DFT-r2SCAN run on tetragonal Mg2ZrTiO6 (space group I4mm) finished: electron effective mass = 0.52 m0
TPSS run on hexagonal SiO2 (space group P6_222), uniaxial [0001] strain of +2% finished: electron effective mass = 0.54 m0 [lab value: SiO2 (amorphous): electron mass 0.5 m_e (film, tunnelling effective mass, thermally grown thin oxide, Fowler-Nordheim tunnelling)]
DFT-PBE run on half-Heusler TiPtGe (space group F-43m), under biaxial strain of +1.6% in the (001) plane, other dimensions fixed (remark: doubtful) finished: electron effective mass = 0.56 m0
PBEsol+D3(BJ) run on rock-salt MgO finished: electron effective mass = 0.34 m0
DFT-PBE run on orthorhombic In2Ga2AlN5 (space group Imm2) finished: electron effective mass = 0.13 m0
DFT-r2SCAN run on rhombohedral In2GaAlO6 (space group R3) finished: electron effective mass = 0.25 m0
DFT-PBEsol run on monoclinic CuCrO2 (space group C2/m), (001)-plane biaxial strain: +0.5% finished: electron effective mass = 0.88 m0
DFT-PBE run on orthorhombic TaNbO5 (space group Pmc2_1), uniaxial [100] strain of -1.5% (remark: doubtful) finished: electron effective mass = 0.66 m0
SCAN run on rhombohedral InAl4P5 (space group R3m), uniaxial [0001] strain of -3% (remark: doubtful: the differences between the cells may be largely numerical noise or rounding) finished: electron effective mass = 0.34 m0
DFT-PBEsol run on rhombohedral Li2TaNbO6 (space group R3) (remark: doubtful) finished: electron effective mass = 1.33 m0
DFT (LDA) run on orthorhombic K3RbF4 (space group Cmmm) finished: electron effective mass = 0.51 m0
DFT (LDA) run on monoclinic Cd3ZnS3Se (space group Pm), uniaxial [010] strain of +1.5% finished: electron effective mass = 0.12 m0